Calculated properties

Within r2SCAN meta-GGA, Ca3Cu7ZnAg (R-3m) is found to have an E_f of -0.1 eV atom⁻¹. Within r2SCAN meta-GGA, monoclinic Rh2Pt4In5Sn3 (Pm) is found to have an E_f of -0.5 eV atom⁻¹. monoclinic Bi4Se7S (Cm) was studied in PET-OMAD-S+D3(BJ) (machine-learned potential), where its E_f equals -0.3 eV atom⁻¹. monoclinic Zr8N2O (C2/m) was studied in r2SCAN meta-GGA, where its E_f equals -1.3 eV atom⁻¹. tetragonal Zr2NbAg (P4/mmm) was studied in HSE06 hybrid DFT (remark: doubtful: it includes the strain energy of another functional's geometry), where its E_f equals 0.0 eV atom⁻¹. Within SevenNet-0 (machine-learned potential), trigonal MnRh3Ga2 (P-3m1) is found to have an E_f of -0.6 eV atom⁻¹. monoclinic In2HfSiO7 (Cm) was studied in HSE06 hybrid DFT (remark: doubtful: it includes the strain energy of another functional's geometry), where its E_f equals -2.5 eV atom⁻¹. Within HSE06 hybrid DFT, cubic Ra2TlTaO6 (Fm-3m) is found to have an E_f of -2.4 eV atom⁻¹. Within DFT (PBEsol), tetragonal AgCuAl2Se4 (I-42m) is found to have an E_f of -0.6 eV atom⁻¹. Within r2SCAN meta-GGA, triclinic LaY5SbAs5 (P1) is found to have an E_f of -1.7 eV atom⁻¹. K2CdGeSe4 (I-42m) was studied in optPBE-vdW (remark: doubtful: it includes the strain energy of another functional's geometry), where its E_f equals -0.8 eV atom⁻¹. Sc4CuAuAg6 (I4mm) was studied in HSE06 hybrid DFT (remark: doubtful: it includes the strain energy of another functional's geometry), where its E_f equals -0.4 eV atom⁻¹.